Formula & Space group & Case & Functional & Remark & Theoretical band gap [eV] \\
\hline
Ge$_9$Si & I-4m2, no. 119 & - & r2SCANh & doubtful: the step to a band edge, which was taken from another method's bands, may not hold here & 0.9 \\
CsTlAs2F12 & P-1 & -1.2% biaxial strain in the (001) plane & HSE06@PBE & - & 6.1 \\